DFT results

## gas-phase ion-pair formation e⁻ + RhMe(CO)2 → Rh(CO)2⁺ + CH3⁻ + e⁻
PBE0-D3(BJ)//ωB97X-D3(BJ) results
remark: not checked against measurements; a ground state's spin is unsure
thermochemical reaction threshold ΔE(0 K): 10.15 eV

## dried amorphous SiO2, with strained, exposed Si and 1.4 free OH per nm², surface Si atom (bonded to 3 O, and to F of the adsorbate; 0.9 Å below the adsorbate-free surface's top heavy atom) beside reacted NF3 (split into FNO (with O from the slab, with no bond to the surface) and 2 × F (on Si)), coverage 0.69 per nm²
PBEsol ΔSCF on r2SCAN+rVV10 geometries results
remark: its lab check passed, but had no case like this; one small patch, and a learned potential made the glass; the surface is metastable, as it has a lower form; other products may be lower
Si 2p3/2 binding energy (referenced to the vacuum level of the adsorbate-free surface, calibrated to one measured line): 108.91 eV
binding energy offset of the silicon 2p3/2 photoemission peak from the substrate's own peak: 0.34 eV

## bare Si(100) in the p(2×2) buckled-dimer reconstruction, C atom (in CH3; bonded to 3 H, and to Si of the surface) of reacted SiMe3(OMe) (split into C3H9OSi (on Si) and CH3 (on Si)), 0.85 nm⁻² coverage
r2SCAN+rVV10 results
remark: other products may be lower
d(C–H): 1.09 Å
bond length between adsorbate C and surface Si: 1.88 Å
height z (z = 0 at the top heavy atom of the adsorbate-free surface): 1.5 Å

## gaseous SiH3(tBu), name: (tert-butyl)silane
ωB97M-V//ωB97X-D3(BJ) results
energy change on structural relaxation of the cation after vertical ionization: -0.93 eV

## splitting of surface-bound SiI3N(CH3)2 into surface-bound N(CH3)2 and SiI3 on the Si-terminated (210) face of TiSi (b shortest, a longest)
optB88-vdW//rev-vdW-DF2 results
remark: the same calculation in rev-vdW-DF2 missed its lab check; only an estimate, as no saddle converged; further bonds break past the saddle
forward activation barrier from the adsorbed reactant: 0.66 eV
apparent activation barrier, referenced to the gas-phase reactant: -0.83 eV

## pre-reactive complex for the silylation reaction ScCl3 + SiHCl3 → Sc(SiCl3)Cl2 + HCl in the gas phase, calculated as a singlet
r2SCAN-D4//ωB97X-D3(BJ) results
remark: not checked against measurements
enthalpy relative to the separated reactants at 298 K: -57.4 kJ mol⁻¹

## bare TiN(100), CF3C2H4SH adsorbed, 1.16 nm² cell
r2SCAN+rVV10 results
shortest sulfur–titanium distance, from the molecule to the surface: 2.68 Å
net charge of the adsorbed molecule by Bader charge analysis: -0.07 e

## reduced-density amorphous InGaZnO4 (ρ = 5.53 g cm⁻³), O atom (bonded to 3 In and 1 Zn; 3.14 Å from the defect) at interstitial H (charge -1; as a hydroxyl; nearest metals Zn at 2.4 Å, Zn at 2.5 Å, Zn at 2.7 Å, In at 3.2 Å and Ga at 3.3 Å)
LAK on r2SCAN geometries results
remark: such values missed their lab check; a learned potential made the glass; it may ionize in a larger cell; metals trap two of the electrons, and in HSE06 such forms are almost never as stable as charge +1; includes a lasting rearrangement of the glass
oxygen-17 quadrupolar coupling C_Q: -2.74 MHz

## amorphous HfF4 (a-HfF4), reaction Hf* + 4 F* + 4 HCl(g) → Hf vacancy + HfCl4(g) + 4 HF(g) at a top Hf atom (originally bonded to 6 F), A = 1.39 nm² per surface cell
rev-vdW-DF2//r2SCAN+rVV10 results
remark: r2SCAN+rVV10 missed its lab check on which materials etch; one site of one small amorphous model
overall reaction energy per atom removed: 3.06 eV

## the gas-phase dissociative ionization e⁻ + FeH2(CO)2 → FeH2(CO) + CO⁺ + 2 e⁻
ωB97M-V//ωB97X-D3(BJ) results
remark: not checked against measurements; a ground state's spin is unsure
thermochemical reaction threshold ΔE(0 K): 15.40 eV

## gas-phase reaction GaCl2I → GaCl2 + I
CCSD(T)//PBE0-D3(BJ) results
remark: not checked against measurements
BDE_298: 286.3 kJ mol⁻¹

## NiSi2, A step (close-packed, with a square microfacet) on the (111) surface, fluorite structure, unreconstructed, terrace ending in a whole Si-Ni-Si layer, one layer high, from the vicinal (113) surface with terraces 5.5 Å wide, second lowest-energy edge termination in PBEsol at midway chemical potentials, whose least coordinated atom is Si with 5 neighbours, with 1 more Si atom per period than the crystal and its terraces would have
RPBE on rescaled PBEsol geometries results
remark: the same calculation in r2SCAN+rVV10 missed its lab check
step formation energy per period at chemical potentials midway between the elemental limits: 971 meV
E_step per unit length (μ midway between the pure-element limits): 250.7 meV/Å
E_step per period (Ni-rich, μ_Ni = μ of pure Ni): 1205 meV
E_step per period (Si-rich, μ_Si = μ of pure Si): 736 meV

## S-doped Rh Σ5 (310)[001] symmetric tilt grain boundary (fcc), 1 solute atom per 0.91 nm²
GGA-PBEsol results
remark: the same calculation in r2SCAN missed its lab check
min E_seg vs. substitutional solute in bulk Rh (E_seg < 0: segregation favored): -1.90 eV

## a-Al2O3 slab with 7.2 surface OH per nm², reaction O-[C3H7Cl2Si]* + MoO2Cl2 → O-MoOCl2(O[C3H7Cl2Si])* at a full inhibitor layer of trichloro(propyl)silane (bound by Si(nPr)Cl3 + H* → SiC3H7Cl2* + HCl; 2.7 per nm²), less one molecule per cell,, slab cell with a surface area of 1.11 nm²
r2SCAN+rVV10 results
remark: not checked against measurements; one patch of a glass that a learned potential made; the slab has a lower form
E(adsorbed products) − E(separated reactants): -0.88 eV

## beta-Si3N4, Ti atom occupying a Si lattice site paired with a N monovacancy (Ti_Si–V_N), charge -3, spin 1, on the N site with 3 Si at a mean 1.74 Å, about Cs symmetry
PBEsol on HSE06 geometries results
remark: the ground state is unsure
summed spin population Σρ(N): 0.37 electrons
summed spin population Σρ(Si): 0.47 electrons
summed spin population Σρ(Ti): 1.15 electrons

## GaEt3 adsorbed on Mo(110), with half a layer of O in threefold hollows (2×1), 0.89 intact molecules per nm²
r2SCAN+rVV10 results
remark: at best metastable, as a reacted form is lower in r2SCAN+rVV10
closest bonding distance of adsorbate Ga to surface O: 2.16 Å
largest change in Ga-C bond length on adsorption: 0.035 Å
largest change in C-H bond length on adsorption: 0.022 Å